Simulation summary

Pd at the Σ7 (0001) twist grain boundary in hcp Ru, substituting for Ru 1.1 Å from the boundary plane, one solute atom per 1.33 nm²; r²SCAN (remark: this method missed its lab check); segregation energy from a substitutional site in bulk Ru (negative if bound) -0.34 eV